1. CuAgSn (F-43m): r²SCAN states at Fermi level with spin-orbit coupling 0.34 per eV per atom
2. Ba<sub>2</sub>Ag<sub>2</sub>Zn<sub>15</sub> (R-3m): r²SCAN plasma frequency 4.23 eV, rms Fermi velocity 5.55 ×10⁵ m/s, resistivity times mean free path 16.8 ×10⁻¹⁶ Ω m², lowest plasma frequency 3.77 eV, highest plasma frequency 5.02 eV, resistivity times mean free path along best axis 12.8 ×10⁻¹⁶ Ω m²